Formula	Case	Theory	Remark	Result
an isolated pair of neutral In and W atoms	lowest electronic state found, relative to the separate atoms	scalar-relativistic ωB97M-V	not checked against measurements; lacks spin-orbit coupling, which matters here	energy relative to the separated atoms at R = 1.8 Å 9.818 eV; energy relative to the separated atoms at R = 2 Å 3.719 eV; energy relative to the separated atoms at R = 2.2 Å 0.496 eV; energy relative to the separated atoms at R = 2.4 Å -1.056 eV; energy relative to the separated atoms at R = 2.6 Å -1.678 eV
an isolated pair of neutral Ar and Nb atoms	lowest electronic state found, relative to the separate atoms	scalar-relativistic ωB97M-V	not checked against measurements	energy relative to the separated atoms at R = 2 Å 2.465 eV; energy relative to the separated atoms at R = 2.2 Å 0.952 eV; energy relative to the separated atoms at R = 2.4 Å 0.337 eV; energy relative to the separated atoms at R = 2.6 Å 0.117 eV; energy relative to the separated atoms at R = 2.8 Å 0.052 eV